With DFT (r2SCAN), we obtain for Y2Ir5Zn5 (Pmmm) an energy width ΔE of the hyperbolic window of 0.00 eV and an interband ε2 averaged over 800–2500 nm of 41. Calculations on CaCuSn4 (Cmcm) with DFT (r2SCAN) yield an energy width ΔE of the hyperbolic window of 0.00 eV and an interband ε2 averaged over 800–2500 nm of 43. Calculations on Hf3Ir2CuAl3 intermetallic (P-62m) with DFT (r2SCAN) yield an energy width ΔE of the hyperbolic window of 0.42 eV and an interband ε2 averaged over 800–2500 nm of 31. Calculations on Hf3NbZn12 intermetallic (P4/mmm) with DFT (r2SCAN) yield an energy width ΔE of the hyperbolic window of 0.00 eV and an interband ε2 averaged over 800–2500 nm of 27. With DFT (r2SCAN), we obtain for Zr8Rh3Cu intermetallic (P4/mmm) an energy width ΔE of the hyperbolic window of 0.00 eV and an interband ε2 averaged over 800–2500 nm of 46. Calculations on the magnesium tin antimonide Mg4SnSb (P4/mmm) with DFT (r2SCAN) yield an energy width ΔE of the hyperbolic window of 0.00 eV and an interband ε2 averaged over 800–2500 nm of 4.4. With DFT (r2SCAN), we obtain for Sc2Ni4GaSi3 (P-4m2) an energy width ΔE of the hyperbolic window of 0.00 eV and an interband ε2 averaged over 800–2500 nm of 29. With DFT (r2SCAN), we obtain for NbVW4 intermetallic (P4/mmm) an energy width ΔE of the hyperbolic window of 0.00 eV and an interband ε2 averaged over 800–2500 nm of 42. Calculations on Mg5Ga3 (Fmmm) with DFT (r2SCAN) yield an energy width ΔE of the hyperbolic window of 0.00 eV and an interband ε2 averaged over 800–2500 nm of 53. Calculations on LaMg4Ag2 (P42/mnm) with DFT (r2SCAN) yield an energy width ΔE of the hyperbolic window of 0.00 eV and an interband ε2 averaged over 800–2500 nm of 49. With DFT (r2SCAN), we obtain for Zn4Ga2Al intermetallic (R-3m) an energy width ΔE of the hyperbolic window of 0.00 eV and an interband ε2 averaged over 800–2500 nm of 88. With DFT (r2SCAN), we obtain for Sc3Pd2Al9 intermetallic (Immm) an energy width ΔE of the hyperbolic window of 0.00 eV and an interband ε2 averaged over 800–2500 nm of 40. Calculations on LaRuGeF (P4/nmm) with DFT (r2SCAN) yield an energy width ΔE of the hyperbolic window of 0.11 eV and an interband ε2 averaged over 800–2500 nm of 14. With DFT (r2SCAN), we obtain for Ag3Au3Sn2 intermetallic (C2/m) an energy width ΔE of the hyperbolic window of 0.00 eV and an interband ε2 averaged over 800–2500 nm of 45. With DFT (r2SCAN), we obtain for LaAuAl intermetallic (P-6m2) an energy width ΔE of the hyperbolic window of 0.00 eV and an interband ε2 averaged over 800–2500 nm of 35. Calculations on Sr2RhPdZn intermetallic (Imm2) with DFT (r2SCAN) yield an energy width ΔE of the hyperbolic window of 0.00 eV and an interband ε2 averaged over 800–2500 nm of 21.